First-principles data

When TaIrSi in F-43m, no. 216 (temperature: 300) is calculated with DFT (r2SCAN), the highest principal lattice thermal conductivity (LTC) at 300 K from an r2SCAN phonon BTE calculation is 49.43 W/(m K), the isotope-pure κph at T = 300 K, averaged over directions (BTE, r2SCAN) is 49.81 W/(m K), the four-phonon contribution to the total scattering rate of heat-carrying phonons at 300 K (BTE, r2SCAN) is 3.2 %, the phonon mean free path at 50% cumulative lattice thermal conductivity at 300 K (BTE, r2SCAN) is 186.3 nm, the lattice thermal conductivity along the a axis at 300 K from the Boltzmann transport equation with r2SCAN is 49.43 W/(m K) and the κL along b at 300 K (r2SCAN, phonon BTE) is 49.43 W/(m K). We ran DFT (r2SCAN) on RbBa2SiO4F in I4/mcm, no. 140 and found that its average volume per atom is 17 A^3/atom. When TlNbO2F2 in Cm, no. 8 is calculated with r2SCAN+rVV10, the total magnetic moment per atom is 0.0 μB per atom. We ran r2SCAN+rVV10 on BiPtSe in P213 and found that its E_form is -0.4 eV/atom. We ran r2SCAN+rVV10 on Sn3TeSe2 in Pnma, no. 62 and found that its density is 6.13 g/cm3 and its E_coh per atom is 3.45 eV/atom. When the (0001) surface plane of Ta2NiS6 in P-3m1, no. 164 is calculated with r2SCAN+rVV10, the surface energy is 0.2 J/m2. We ran hybrid DFT (HSE06) on PbGe3Te4 in R3m, no. 160 and found that its calculated minimum direct energy gap is 1.03 eV. When LiAl2TaN4 in Pmn21 is calculated with DD-r2SCANH with spin-orbit coupling, the bandgap difference (lowest direct − fundamental, DD-r2SCANH) is 0.22 eV.